DFT (r2SCAN) run on tetragonal Mg4 Pt5 Ti1 (P4/mmm) finished: states at Fermi level with spin-orbit coupling = 0.41 per eV per atom, cohesive energy with spin-orbit coupling = 4.62 eV/atom
DFT (r2SCAN) run on monoclinic Au8 Ba3 Ga3 (C2/m) finished: states at Fermi level with spin-orbit coupling = 0.48 per eV per atom